Sr2BeO3 [Cmce], (021) surface
functional: DFT (r2SCAN)
surface energy per unit area: 0.84 J m-2

PdAuO2 [C2/m]
functional: r²SCAN+rVV10
formation enthalpy: -0.36 eV atom⁻¹